half-Heusler HfPtPb (110) surface, film 9.1 angstroms in thickness by r2SCAN meta-GGA → surface energy 1.6 J/m^2
CoPS (Pca21), Ni substituting for Co, 1 in 8 by r²SCAN+rVV10 → computed largest gap near EF 1.167 eV, computed E_LUMO − E_HOMO 0.000 eV; vs experiment: undoped CoPS (pyrite-type derivative, tetragonal): band gap 0.4 eV (298 K)